Simulation summary

Ti2MnRu (Fm-3m) by r2SCAN => mean Bader basin volume (Ti) 9.7 Å³, mean Bader basin volume (Mn) 15.2 Å³, mean Bader basin volume (Ru) 21.4 Å³
BiMnGaO5 (#55) by r²SCAN+U => energy of formation -1.8 eV per atom
Sc6Si2Te3Se (#12) by r2SCAN => wavelength (dip in reflectance) 500 nm, reflectance (dip in reflectance) 35 %
MoFe14Ga (#65) by r2SCAN => net moment 2.2 μB per atom